DFT results

rhombohedral BiInCdTe [R3m, #160] / PET-OMAD-S (machine-learned potential) / G_VRH: 14.23 GPa / VRH Young's modulus: 37.53 GPa / C11: 56.98 GPa / C12: 25.24 GPa / C13: 20.68 GPa / C33: 62.34 GPa
tetragonal ordered ZnSe₀.₈Te₀.₂ [I4̄m2, #119], under biaxial strain of -2% in the (100) plane / DFT-r2SCAN / calculated lowest direct bandgap: 1.544 eV
rhombohedral Al₄HgAs₄Se [R3m, #160] / DFT-r2SCAN / E_form: -0.6 eV atom⁻¹
GaAl3B2As6 [P3m1] / DFT-PBEsol / bulk modulus: 83 GPa
trigonal Al₂GaP₃ [P3m1, #156], at a pressure of 1.5 GPa / DFT-PBEsol / lowest ω_opt(Γ) (< 0 if imaginary): 78.13 cm^-1 / Tr(κ_L)/3 at 300 K: 46.07 W m-1 K-1 / κ_L (⊥ c, 300 K): 51.70 W m-1 K-1 / c-axis lattice thermal conductivity at 300 K: 34.82 W m-1 K-1 / average κ_L at 300 K (isotopically pure): 47.17 W m-1 K-1
tetragonal LuGe₂TaO₈ [I4̄, #82] / DFT-HSE06 / calculated band gap E_g: 5.1 eV
Ta3S2 [I4/mmm] / rVV10 (remark: without LO-TO splitting) / highest phonon wavenumber at q = 0 (without LO–TO splitting): 294 cm^-1
Ruddlesden-Popper Fe₂Sr₃O₆ / DFT-r2SCAN (remark: not the ground state) / cell parameter a: 3.893 Å / lattice parameter c: 19.96 Å / ρ_calc: 5.166 g cm⁻³ / average nearest-neighbor distance: 2.090 Å / shortest Fe–X distance (X in the first shell): 1.894 Å / maximum first-shell bond length around iron: 1.973 Å